Simulation summary

With HSE06 on r2SCAN geometries, we obtain for Mn-substituted ZnO (P63mc, Zn-site dopant fraction 6.25%, dopant concentration 2.6×10²¹ cm⁻³) (periodically doped with neutral impurities, r2SCAN cell parameters from before doping, excluding SOC) (remark: not checked against measurements; the valence band edge is ill-defined) a calculated mean energy of the majority-spin Mn d level in the gap above the valence band edge of 0.60 eV, a calculated E_min(Mn d, majority spin, gap) − E_VBM of 0.40 eV, a calculated E_top of the majority-spin Mn d gap level − E_VBM of 0.93 eV, an occupancy of the majority-spin in-gap Mn d level of 100 % and a Mn site-projected fraction of the majority-channel Mn d-like gap level of 59 %.